Calculated properties

Formula & Symmetry & Functional & Hf 5d contribution to N(E$_{F}$) in states per eV per Hf atom & In 5s contribution to N(E$_{F}$) in states per eV per In atom & In 5p contribution to N(E$_{F}$) in states per eV per In atom & C 2p contribution to N(E$_{F}$) in states per eV per C atom & S 3p contribution to N(E$_{F}$) in states per eV per S atom \\
\hline
Hf4InC2S & P-6m2 & r²SCAN & 0.29 & 0.025 & 0.096 & 0.021 & 0.018 \\